Calculated properties

[ωB97M-V/SMD//B3LYP-D4 with no outer waters] conversion of aqueous [Sc(HO2)(H2O)5]²⁺ to [Sc(HO2)2(H2O)4]⁺ by uptake of HO2⁻ and loss of H2O, ligand, in any protonation state: peroxide (remark: this method missed its lab check; the method's mean absolute error on like measurements is 8.1 log units): log K for binding at 25 °C = 14.9, standard Gibbs energy of reaction (ΔrG°) at 25 °C = -85.0 kJ/mol
[r2SCAN-D4/SMD//B3LYP-D4 with 12 explicit outer waters] aqueous complexation of the [Pb(HO2)(H2O)5]⁺ cation by the HO2⁻ anion to produce [Pb(HO2)(H2O2)(OH)(H2O)] + 3 H2O, ligand, in any protonation state: peroxide (remark: the same calculation in ωB97M-V/SMD missed its lab check; the method's mean absolute error on like measurements is 1.9 log units): log K for binding at 25 °C = 1.3
[ωB97M-V/SMD//B3LYP-D4 with no outer waters] the aqueous equilibrium [AlF2(H2O)4]⁺ + F⁻ ⇌ [AlF3(H2O)3] + H2O (remark: this method missed its lab check; the method's mean absolute error on like measurements is 8.1 log units): log K for binding at 25 °C = 19.4, standard Gibbs energy of reaction (ΔrG°) at 25 °C = -111.0 kJ/mol
[ωB97M-V/SMD//B3LYP-D4 with no outer waters] the aqueous equilibrium [Bi(NH3)4(H2O)4]³⁺ + NH3 ⇌ [Bi(NH3)5(H2O)2]³⁺ + 2 H2O (remark: this method missed its lab check; the method's mean absolute error on like measurements is 8.1 log units): log K for binding at 25 °C = 2.1, standard Gibbs energy of reaction (ΔrG°) at 25 °C = -11.9 kJ/mol
[LC-ωPBE-D3(BJ)/SMD//B3LYP-D4 with no outer waters] aqueous equilibrium [Mn(H2O)6]²⁺ + C2H4O7P2⁴⁻ ⇌ [Mn(C2H4O7P2)(H2O)4]²⁻ + 2 H2O, ligand, in any protonation state: 1-hydroxyethane-1,1-diphosphonate (remark: the same calculation in ωB97M-V/SMD missed its lab check; the method's mean absolute error on like measurements is 8.8 log units): log K for binding at 25 °C = 28.7
[ωB97M-V/SMD//B3LYP-D4 with 12 explicit outer waters] aqueous equilibrium [Ni(H2O)6]²⁺ + P2O7⁴⁻ ⇌ [Ni(P2O7)(H2O)4]²⁻ + 2 H2O, ligand, in any protonation state: pyrophosphate (remark: this method missed its lab check; the method's mean absolute error on like measurements is 1.8 log units): log K for binding at 25 °C = 14.0, standard Gibbs energy of reaction (ΔrG°) at 25 °C = -79.9 kJ/mol
[ωB97M-V/SMD//B3LYP-D4 with no outer waters] [In(H2O)6]^3+ + C5H7NO4^2- = [In(C5H7NO4)(H2O)3]^+ + 3 H2O (aqueous), ligand, in any protonation state: L-glutamate (remark: this method missed its lab check; the method's mean absolute error on like measurements is 8.1 log units): log K for binding at 25 °C = 29.0, standard Gibbs energy of reaction (ΔrG°) at 25 °C = -165.6 kJ/mol
[ωB97M-V/C-PCM//B3LYP-D4 with no outer waters] [Ga(H2O)6]³⁺(aq) + C4H4NO2⁻(aq) ⇌ [Ga(C4H5NO2)(OH)(H2O)4]²⁺(aq) + H2O, ligand, in any protonation state: succinimidate (remark: the same calculation in ωB97M-V/SMD missed its lab check): log K for binding at 25 °C = 25.7
[ωB97M-V/SMD//B3LYP-D4 with 12 explicit outer waters] solution-phase equilibrium C5H7O2⁻ + [Pt(H2O)4]²⁺ ⇌ [Pt(C5H7O2)(H2O)2]⁺ + 2 H2O (solvent: water), ligand, in any protonation state: acetylacetonate (remark: this method missed its lab check; the method's mean absolute error on like measurements is 1.8 log units): log K for binding at 25 °C = 13.7, standard Gibbs energy of reaction (ΔrG°) at 25 °C = -78.0 kJ/mol
[ωB97M-V/SMD//B3LYP-D4 with no outer waters] [Co(H2O)6]^3+ + C3H4N2 <=> [Co(C3H4N2)(H2O)5]^3+ + H2O (aqueous), ligand, in any protonation state: pyrazole (remark: this method missed its lab check; the method's mean absolute error on like measurements is 8.1 log units): log K for binding at 25 °C = 7.2, standard Gibbs energy of reaction (ΔrG°) at 25 °C = -41.2 kJ/mol
[ωB97M-V/SMD//B3LYP-D4 with no outer waters] NH3 binding to [Ru(H2O)6]²⁺ in water (giving [Ru(NH3)(H2O)5]²⁺ + H2O) (remark: this method missed its lab check; the method's mean absolute error on like measurements is 8.1 log units): log K for binding at 25 °C = 9.7, standard Gibbs energy of reaction (ΔrG°) at 25 °C = -55.3 kJ/mol
[ωB97M-V/SMD//B3LYP-D4 with no outer waters] NH3 binding to [Sr(H2O)9]²⁺ in water (giving [Sr(NH3)(H2O)8]²⁺ + H2O) (remark: this method missed its lab check; the method's mean absolute error on like measurements is 8.1 log units): log K for binding at 25 °C = -1.2, standard Gibbs energy of reaction (ΔrG°) at 25 °C = 6.8 kJ/mol
[DLPNO-CCSD(T)/CBS//B3LYP-D4 plus ωB97M-V/SMD solvation with no outer waters] the aqueous equilibrium [Cu(H2O)4]⁺ + CHO2⁻ ⇌ [Cu(CHO2)(H2O)2] + 2 H2O, ligand, in any protonation state: formate (remark: the same calculation in ωB97M-V/SMD missed its lab check; the method's mean absolute error on like measurements is 9.5 log units): log K for binding at 25 °C = 8.5
[ωB97M-V/SMD//B3LYP-D4 with no outer waters] aqueous equilibrium [ZrF6]²⁻ + F⁻ ⇌ [ZrF7]³⁻ (remark: this method missed its lab check; the method's mean absolute error on like measurements is 8.1 log units): log K for binding at 25 °C = -2.1, standard Gibbs energy of reaction (ΔrG°) at 25 °C = 12.2 kJ/mol
[r2SCAN-D4/SMD//B3LYP-D4 with 12 explicit outer waters] formation of the neutral complex [Sn(C2H6O7P2)(H2O)2] from [Sn(H2O)5]²⁺ and C2H6O7P2²⁻ with release of 3 H2O in aqueous solution, ligand, in any protonation state: 1-hydroxyethane-1,1-diphosphonate (remark: the same calculation in ωB97M-V/SMD missed its lab check; the method's mean absolute error on like measurements is 1.9 log units): log K for binding at 25 °C = 3.6
[r2SCAN-D4/SMD//B3LYP-D4 with no outer waters] NH3 binding to [Ni(H2O)6]²⁺ in water (giving [Ni(NH3)(H2O)5]²⁺ + H2O) (remark: the same calculation in ωB97M-V/SMD missed its lab check; the method's mean absolute error on like measurements is 8.8 log units): log K for binding at 25 °C = 7.0